a shorted capacitor of tetragonal (P4mm) PbTiO3 (001) between TiN(001) electrodes, 16 cation planes thick, ending in TiO2 below and PbO above, rock-salt TiN strained to fit the film, abrupt single-domain model, polarized toward the top interface, at the interface that the polarization points away from
functional: r2SCAN+rVV10
remark: not checked against measurements; the electrode is strained by up to 8.1%
areal density of contacts from the film's O to the electrode's Ti: 13.3 per nm²
shortest length of contacts from the film's O to the electrode's Ti: 1.98 Å
mean length of contacts from the film's O to the electrode's Ti: 1.98 Å
areal density of contacts from the film's Ti to the electrode's N: 6.6 per nm²
shortest length of contacts from the film's Ti to the electrode's N: 2.32 Å
mean length of contacts from the film's Ti to the electrode's N: 2.32 Å

a shorted capacitor of polar (Pca21) Hf0.5Zr0.5O2 (001) between Ti-ended TiN(111) electrodes, 8 cation planes thick, ordered alloy, rock-salt TiN strained to fit the film, abrupt single-domain model, polarization counted from cubic fluorite, with 1/6 O removed for each outermost cation at its top interface, polarized toward the top interface, at the interface that the polarization points toward
functional: r2SCAN+rVV10
remark: not checked against measurements; the film reconstructed here
areal density of contacts from the film's O to the electrode's Ti: 18.9 per nm²
shortest length of contacts from the film's O to the electrode's Ti: 2.05 Å
mean length of contacts from the film's O to the electrode's Ti: 2.14 Å
areal density of contacts from the film's Zr to the electrode's Ti: 15.1 per nm²
shortest length of contacts from the film's Zr to the electrode's Ti: 2.78 Å
mean length of contacts from the film's Zr to the electrode's Ti: 3.30 Å